Calculated properties

Crystal, Space group, System, Theory, Remark, Energy of formation [eV/atom]
Ag2RhI6, "R-3, No. 148", -, rVV10, -, -0.55
B2 RhZn, -, -, GGA-PBEsol, -, -0.37
LaY4P5, "Immm, No. 71", -, GGA-PBEsol, -, -1.64
Hf2Ti2Se5Te3, "Pm, No. 6", "ultrathin sheet, 1 monolayer", r²SCAN+D3(BJ), -, -1.12
TaMo3S4Se4, "Pm, No. 6", "ultrathin sheet, 1 monolayer", r²SCAN+D3(BJ), -, -0.86
Fe2CuCo2Pt4, C2/m, -, MACE-MPA-0 (machine-learned potential), -, -0.11
Zr2TiIr2RhIn3, "Amm2, No. 38", -, GGA-PBEsol, -, -0.61
Sr4Mg3Zn2, "C2/m, No. 12", -, PET-OMat-S (machine-learned potential), -, -0.11
TaRu2, Fd-3m, -, GGA-PBEsol, -, -0.04
Bi3Sb3S2Te7, "P1, No. 1", -, r²SCAN+D3(BJ), -, -0.21
CoPTe, "Pbca, No. 61", -, WC, doubtful: it includes the strain energy of another functional's geometry, -0.32
HfZr3VN5, "I4mm, No. 107", -, HSE06 hybrid DFT, not the ground state; doubtful: it includes the strain energy of another functional's geometry, -1.74